First-principles data

We ran r2SCAN+rVV10 on HgNaO4V in Cmcm and found that its formation energy per atom is -1.92 eV per atom.

When ordered LiI0.4Br0.6 in Cmc2_1 is calculated with r2SCAN+D4, the lowest optical phonon frequency is 20 cm-1, the maximum phonon frequency ω_max at Γ (with NAC) is 369 cm-1, the total bandwidth of hyperbolic dispersion is 59 cm-1 and the frequency of the softest polar mode is 252 cm-1.

When sodium orthogermanate in P-1 is calculated with r²SCAN, the magnetic moment is 0.00 μB/atom.

We ran r²SCAN on CuISb2Te2 in P-3m1 and found that its hyperbolic bandwidth is 0.00 eV, its C* (CIE L*C*h) is 6, its perceptual lightness L* is 79, its a* is -6, its yellowness (b*) is -2 and its lowest principal plasma energy is 0.45 eV.

When BaGe2Ru2 in Fddd is calculated with r2SCAN, with faces that a learned potential relaxed and DFT didn't, the E_form of a 5 nm particle from MLFF-relaxed slabs not re-relaxed in DFT is -0.292 eV per atom.

We ran r²SCAN on AlSe3Y in C2/m and found that its low-frequency dielectric constant is 12.8.

We ran PBEsol, Reuss's bound at 300 K on PrZn2 in Imma and found that its B_R (300 K, PBEsol) is 57.7 GPa.

When C2Sc3Ta in R-3m is calculated with r²SCAN, the hyperbolic bandwidth is 0.00 eV, the C* (CIE L*C*h) is 15, the perceptual lightness L* is 72, the a* is 0.00, the yellowness (b*) is 15 and the lowest principal plasma energy is 1.93 eV.